Calculated properties

Formula & System & Functional & Remark & Oxygen-17 quadrupolar coupling C_Q [MHz] & Quadrupolar asymmetry parameter ηQ \\
\hline
amorphous Ga-Zn-O with Ga:Zn = 1:1 & O atom (bonded to 2 Ga and 2 Zn; 3.87 Å from the defect) at an O vacancy holding two H (charge +2; as one H on metal and a hydroxyl; the missing O was bonded to 2 Ga and 2 Zn; nearest metals Ga at 1.8 Å, Zn at 2.6 Å, Zn at 2.9 Å, Ga at 3.0 Å and Zn at 3.1 Å) & r2SCAN meta-GGA & such values missed their lab check; a learned potential made the glass & -2.16 & 0.75 \\